First-principles data

surface reaction Al(CH3)(ads) + H(ads) → Al(ads) + CH4(ads) on Ru(10-11) | harmonic transition-state theory on optB88-vdW//rev-vdW-DF2 (remark: the same calculation in rev-vdW-DF2 missed its lab check on barriers; a lower path, on which other bonds change too, may exist) | base-10 logarithm of the per-site forward rate constant in s⁻¹ at 200 °C and unit coverages -5.6 | base-10 logarithm of the per-site forward rate constant in s⁻¹ at 300 °C and unit coverages -2.3 | base-10 logarithm of the per-site forward rate constant in s⁻¹ at 400 °C and unit coverages 0.0 | log10 of the reverse rate constant in s⁻¹ at 300 °C, per site at unit coverages 1.5
the reaction CH3OH* → CH2OH* + H* on Al/Ir-terminated IrAl(110) | harmonic transition-state theory on RPBE//rev-vdW-DF2 | log10(k1/s⁻¹), forward step, T = 200 °C 2.4 | log10(k1/s⁻¹), forward step, T = 300 °C 4.0 | log10(k1/s⁻¹), forward step, T = 400 °C 5.2 | log10 of the reverse rate constant in s⁻¹ at 300 °C, per site at unit coverages 2.9 | log₁₀ of the surface reaction probability per collision from the gas phase at 300 °C -10.4
elementary step acac* → CH3C(O)CHC(CH2)O* + H* on CoAl(110) terminated by both Al and Co, acac: acetylacetonate | harmonic transition-state theory on RPBE//rev-vdW-DF2 | log10(k1/s⁻¹), forward step, T = 200 °C 6.2 | log10(k1/s⁻¹), forward step, T = 300 °C 7.4 | log10(k1/s⁻¹), forward step, T = 400 °C 8.2 | log10 of the reverse rate constant in s⁻¹ at 300 °C, per site at unit coverages 4.3
loss of one H atom from adsorbed CH2CCH2 to the Mo(321) surface, leaving CH2CCH* and H* | harmonic transition-state theory on rev-vdW-DF2 (remark: this method missed its lab check on barriers) | log10(k1/s⁻¹), forward step, T = 200 °C 10.4 | log10(k1/s⁻¹), forward step, T = 300 °C 10.9 | log10(k1/s⁻¹), forward step, T = 400 °C 11.2 | log10 of the reverse rate constant in s⁻¹ at 300 °C, per site at unit coverages 3.3 | log₁₀ of the surface reaction probability per collision from the gas phase at 300 °C 0.0
scission of surface-bound CH3CH into surface-bound CH3 and CH on Ir(211) | harmonic transition-state theory on optB88-vdW//rev-vdW-DF2 (remark: the same calculation in rev-vdW-DF2 missed its lab check on barriers) | log10(k1/s⁻¹), forward step, T = 200 °C 2.4 | log10(k1/s⁻¹), forward step, T = 300 °C 4.2 | log10(k1/s⁻¹), forward step, T = 400 °C 5.5 | log10 of the reverse rate constant in s⁻¹ at 300 °C, per site at unit coverages 1.9
SiCl3N(CH3)2* → N(CH3)2* + SiCl3* on Si-terminated IrSi(011) (b < a < c) | harmonic transition-state theory on rev-vdW-DF2 (remark: this method missed its lab check on barriers; only an estimate, as no saddle converged; further bonds break past the saddle) | log10(k1/s⁻¹), forward step, T = 200 °C 8.5 | log10(k1/s⁻¹), forward step, T = 300 °C 9.2 | log10(k1/s⁻¹), forward step, T = 400 °C 9.7 | log10 of the reverse rate constant in s⁻¹ at 300 °C, per site at unit coverages -1.8 | log₁₀ of the surface reaction probability per collision from the gas phase at 300 °C -0.8
scission of surface-bound Co(CO)2 into surface-bound Co(CO) and CO on Co(0001) | harmonic transition-state theory on RPBE//rev-vdW-DF2 | log10(k1/s⁻¹), forward step, T = 200 °C 10.4 | log10(k1/s⁻¹), forward step, T = 300 °C 10.9 | log10(k1/s⁻¹), forward step, T = 400 °C 11.3 | log10 of the reverse rate constant in s⁻¹ at 300 °C, per site at unit coverages 11.7
decomposition of surface-bound Al(CH3)Cl to surface-bound AlCl and CH3 on aluminum-terminated Al3Ti(110) | harmonic transition-state theory on RPBE//rev-vdW-DF2 | log10(k1/s⁻¹), forward step, T = 200 °C 7.6 | log10(k1/s⁻¹), forward step, T = 300 °C 8.4 | log10(k1/s⁻¹), forward step, T = 400 °C 8.9 | log10 of the reverse rate constant in s⁻¹ at 300 °C, per site at unit coverages 11.2